First-principles data

| crystal | symmetry | case | functional | remark | energy of formation [eV] |
|---|---|---|---|---|---|
| Pb4Sn3Te7 | P-1 | neutral O interstitial, 28-atom cell, from the pure elements | r²SCAN | doubtful: it includes the strain energy of another functional's geometry | -0.39 |
| SrMg$_{11}$Pt | P-1, No. 2 | neutral Pt$_\text{Mg}$ (next to 8 Mg and 2 Pt), supercell size: 26 atoms, reference: pure elements | PET-OMat-S (machine-learned potential) | - | -1.60 |
| La2ZnO2 | I4/mmm | neutral Zn vacancy, 25-atom cell, from the pure elements | GGA-PBEsol | - | 0.18 |
| CrAu$_{3}$ | I4/mmm, No. 139 | neutral V$_\text{Cr}$, 32-atom simulation cell, Au-rich chemical potentials | HSE | doubtful: it includes the strain energy of another functional's geometry | 0.51 |
| TaMo$_{4}$Si$_{3}$ | C2/c, No. 15 | neutral Mo$_\text{Si}$ (next to 8 Mo and 2 Si), supercell size: 32 atoms, reference: pure elements | PET-MAD-S 1.6 (machine-learned potential) | - | 2.53 |
| TiMoNi$_{4}$Si$_{9}$ | Cm, No. 8 | neutral Ni$_\text{i}$, supercell size: 45 atoms, reference: pure elements | HSE | doubtful: it includes the strain energy of another functional's geometry | -0.71 |
| BaZrIr | P4/nmm, No. 129 | neutral Ir$_\text{Zr}$, supercell size: 24 atoms, reference: pure elements | GGA-PBEsol | - | 1.56 |
| K$_{2}$CdPbO$_{4}$ | P2/m, No. 10 | neutral V$_\text{K}$ (site 2 of 2), supercell size: 32 atoms, reference: pure elements | r²SCAN | - | 3.45 |
| Ga$_{2}$B$_{3}$N$_{5}$ | Cm, No. 8 | neutral V$_\text{N}$ (site 5 of 5), supercell size: 30 atoms, reference: pure elements | optB86b-vdW | doubtful: it includes the strain energy of another functional's geometry | 4.73 |
| Nb$_{3}$Mo$_{3}$SnGe | R3, No. 146 | neutral N$_\text{i}$, supercell size: 32 atoms, reference: pure elements | r²SCAN | - | 0.70 |
| Mg$_{3}$Cd$_{3}$S$_{4}$Te$_{2}$ | Cm, No. 8 | neutral Mg$_\text{i}$, supercell size: 36 atoms, reference: pure elements | PET-OMat-S (machine-learned potential) | doubtful: a label or description may not fit the structure that was computed | 0.62 |
| Ti5Cu2Al3 | P-1 | neutral Cu-on-Ti antisite (next to 8 Al and 4 Ti), 30-atom cell, from the pure elements | HSE | doubtful: it includes the strain energy of another functional's geometry | 0.80 |